2H-TaSe2(0001) surface, slab: large / the study of adsorption in BEEF-vdW (on RPBE's structures) / spread of the adsorption energy of OOH over BEEF-vdW's ensemble: 0.20 eV